Computed values

Formula  Symmetry  Case  Functional  Remark  Result
Ga7AlP3As5  Pm, no. 6  biaxial ε_∥ = +2%, (001) plane  GGA-PBEsol  -  lattice constant a 6.968 Å; cell parameter along the b axis 4.025 Å; lattice parameter c 12.97 Å; mass per unit volume 4.559 g/cc; average nearest-neighbor distance 2.408 Å; distance from aluminum to the closest atom in its first coordination shell 2.367 Å
TaNbP2  Imm2  -  MS2  -  density of electronic states g(E) within roughly 0.2 eV on either side of the Fermi level 0.165 states/eV per atom; Fermi-surface average of v_F 3.893 10⁵ m/s
PtZnGa2  P-3m1, no. 164  -  PET-OMAD-S (machine-learned potential)  without LO-TO splitting  highest optical phonon frequency at Γ 250 cm^-1
cubic potassium hexachlorohafnate(IV)  -  -  GGA-PBEsol  -  bulk modulus 17 GPa
Sn3C  Pmn21, no. 31  -  GGA-PBE  -  cell volume per atom 25.9 Å^3/atom
Si11C  Pm  +1% biaxial strain in the (001) plane  r²SCAN  -  lattice constant a 6.519 Å; cell parameter along the b axis 3.757 Å; lattice parameter c 9.097 Å; mass per unit volume 2.392 g/cc; average nearest-neighbor distance 2.211 Å; distance from silicon to the closest atom in its first coordination shell 1.941 Å
W2MoO9  Cmmm, no. 65  biaxial ε_∥ = +2.4%, (001) plane  GGA-PBEsol  -  cell volume per atom 15.7 Å^3/atom
ScTiCu2  P4/mmm, no. 123  biaxial ε_∥ = -3.6%, (001) plane  PBE+D2  -  cell volume per atom 15.3 Å^3/atom